Simulation summary

We ran PBE0-D3(BJ) on gaseous MnF3 and found that its shortest Mn-F bond in the coordination sphere of the central atom is 1.718 angstrom, its longest Mn-F bond length, centre to ligand is 1.742 angstrom, its IAO atomic charge at the Mn centre is 1.76 e and its QTAIM charge on the central Mn is 1.93 e.